{"formula": "Ni₅Cu₇", "sg": "P3m1", "xc": "EAM (force field)", "single-crystal elastic constant C44 [GPa]": 47.38, "ν (Hill average)": 0.301}
{"formula": "TiIn₇As₅Sb₃", "sg": "Cm", "case": "two solute atoms far from each other", "xc": "HISS", "calculated widest band gap in the vicinity of the Fermi level [eV]": 0.726, "calculated gap between the highest occupied and lowest unoccupied levels [eV]": 0.726, "net spin magnetic moment per cell [Bohr magnetons]": 2, "maximum local spin moment [Bohr magnetons]": 0.921}
{"formula": "Cs2TaF2Br4", "sg": "C2/m", "case": "(110) surface, 18.3 Å film", "xc": "HSE06 hybrid DFT", "electronic density of states near the Fermi level (within about 0.2 eV) [states/eV per atom]": 0.514}
{"formula": "ZrRhPdAu", "sg": "Pmmm", "case": "Zn substituting for Pd, 1 in 8", "xc": "DFT (PBEsol)", "electronic density of states near the Fermi level (within about 0.4 eV) [states/eV per atom]": 0.567}
{"formula": "MgLa2Al7", "sg": "P-4m2", "case": "Si substituting for Al (site 2 of 5), 1 in 28", "xc": "HSE06 hybrid DFT", "electronic density of states near the Fermi level (within about 0.4 eV) [states/eV per atom]": 0.398}
{"formula": "Fe₂Ir(001) surface", "sg": "C2/m", "case": "5.8-Å-thick slab", "xc": "r2SCAN meta-GGA", "calculated bandgap [eV]": 0.00}
{"formula": "CrNi5", "sg": "Amm2", "xc": "DFT (PBEsol)", "heat of formation [eV/atom]": 0.02}
{"formula": "Ga₆AlN₇", "sg": "Cm", "case": "neutral nitrogen self-interstitial (Nᵢ), pure-element reservoirs, 28-atom supercell", "xc": "DFT-LDA", "remark": "doubtful: it includes the strain energy of another functional's geometry", "E_form [eV]": 3.88}